1. Ta<sub>2</sub>Ru<sub>3</sub>Co<sub>3</sub> (space group P4mm), point defect V<sub>Ru</sub>[0] (next to 4 Co, 4 Ru and 4 Ta), 32-atom cell: DFT-PBEsol density of states within about 0.4 eV of the Fermi level 1.135 states/eV per atom
2. VFe<sub>2</sub>Pt<sub>3</sub> (space group P4/mmm): optPBE-vdW density of states within about 0.4 eV of the Fermi level 0.836 states/eV per atom, spin polarisation near the Fermi level -16.24 %, largest spin moment on one atom 2.782 μB
3. Lu<sub>4</sub>As<sub>2</sub>SbBi (space group P2/m): DFT-r2SCAN energy of formation -1.36 eV/atom
4. Cd<sub>4</sub>SnS<sub>5</sub> (100) (space group I4/mmm), 7.7 Å film: SOGGA (remark: doubtful: it includes the strain energy of another functional's geometry) surface energy 0.54 J/m2
5. La<sub>2</sub>Fe<sub>2</sub>In (space group P4/mbm), point defect Ag<sub>In</sub>, 1 in 6: DFT-PBEsol density of states within about 0.4 eV of the Fermi level 1.015 states/eV per atom, spin polarisation near the Fermi level -29.13 %, net spin moment of the cell 18.82 μB, largest spin moment on one atom 1.844 μB
6. PdSnS<sub>4</sub> (space group P2/m), two-dimensional (2D) nanosheet, 2 layers: HSE06+D3 electron affinity 5.26 eV
7. Sr<sub>4</sub>YTe<sub>5</sub> (space group I4/m), point defect V<sub>Te</sub>[0] (next to 4 Sr and 2 Y), 30-atom cell: DFT-r2SCAN density of states within about 0.4 eV of the Fermi level 0.377 states/eV per atom
8. ZrSnS<sub>2</sub>Te<sub>2</sub> (space group P3m1), point defect Ga<sub>Sn</sub> (next to 6 S), 1 in 8: MS-PBEl density of states within about 0.4 eV of the Fermi level 0.311 states/eV per atom
9. Mg2Sc6CO (space group Fm-3m), neutral O vacancy, 40-atom cell, from the pure elements: DFT-HSE06 (remark: doubtful: it includes the strain energy of another functional's geometry) defect formation energy 6.50 eV
10. Ba<sub>3</sub>Zr<sub>2</sub>TiO<sub>9</sub> (space group P-3m1), point defect Ba<sub>i</sub>[0], 30-atom cell: EV93 calculated widest gap near the Fermi level 2.352 eV, calculated gap between filled and empty levels 0.000 eV
11. Sc<sub>6</sub>MnAs<sub>2</sub>, (10-10) slab, about 12 Å thick (on the ordered crystal's own axes), with Hf for the outermost Sc: DFT-HSE06 (remark: doubtful) work function 3.44 eV
12. LaBiO<sub>4</sub> (space group P2<sub>1</sub>/c), point defect Hf<sub>Bi</sub>, 1 in 4: DFT-HSE06 calculated widest gap near the Fermi level 1.965 eV, calculated gap between filled and empty levels 1.749 eV, net spin moment of the cell 1 μB, largest spin moment on one atom 0.785 μB
13. YRuSb<sub>2</sub> (101) (space group P4/nmm), 11.8 Å film: DFT-PBEsol surface energy 1.13 J/m2
14. Ta<sub>2</sub>RuCo<sub>5</sub> (space group Cmmm): DFT-r2SCAN density of states within about 0.4 eV of the Fermi level 0.922 states/eV per atom
15. L12 Pt<sub>3</sub>In, point defect As<sub>In</sub>, 25% As: DFT-r2SCAN lattice constant a 4.001 Å, mean distance from the doped site to its 12 nearest neighbours 2.821 Å, change in volume per atom -0.973 %
16. GaGe2Bi (space group I-42d), (110) surface, 8.5 Å film: r2SCAN+SOC density of states within about 0.2 eV of the Fermi level 0.170 states/eV per atom
17. Cs<sub>2</sub>PaF<sub>7</sub> (space group C2/c), point defect H<sub>i</sub>[0], 40-atom cell: DFT-PBEsol (remark: doubtful: differences from other cells or methods may come from unequal k-meshes, smearings or other settings) largest spin moment on one atom 0.647 μB
18. Ga<sub>2</sub>Al<sub>3</sub>O<sub>8</sub> (110) (space group C2/m), 14.5 Å film: HSEsol density of states within about 0.2 eV of the Fermi level 0.342 states/eV per atom
19. Sr2PbO4-type cadmium stannate: HISS calculated smallest direct gap 3.073 eV
20. tetragonal Ag<sub>2</sub>BeS<sub>4</sub>Sn (space group I-42m), (100) surface, 7.9 Å slab: DFT-HSE06 calculated band gap 1.60 eV
21. RuIrCuAl (space group P4mm): DFT-PBEsol lowest optical phonon at the zone centre (negative if imaginary) 154.2 cm⁻¹
22. MgCuP (10-10) (space group P6<sub>3</sub>mc), 10.2 Å film: rev-vdW-DF2 work function 4.49 eV
23. Rb3As2 (space group C2/c), Ba substituting for Rb (10-fold site), 1 in 18: HSEsol density of states within about 0.4 eV of the Fermi level 0.675 states/eV per atom
24. YAu<sub>5</sub> (space group F-43m), point defect V<sub>Au</sub>[0] (6-fold site), 24-atom cell: DFT-r2SCAN density of states within about 0.4 eV of the Fermi level 0.425 states/eV per atom